Within DD-PBE0 on HSE06 geometries, a pair made of a Si vacancy and S at the O position in α-quartz silicon dioxide (charge -1, spin 1/2, about C1 symmetry, nucleus: Si with 4 O at 1.58 to 1.65 Å, 3.23 Å from the atom with the most spin) (remark: this charge is never the stable one; the isotropic part lacks core polarization) is found to have an isotropic HFCC of ²⁹Si of 4.38 MHz and an axial spin-dipolar term b of the ²⁹Si A-tensor (A∥ = a_iso + 2b) of -2.70 MHz.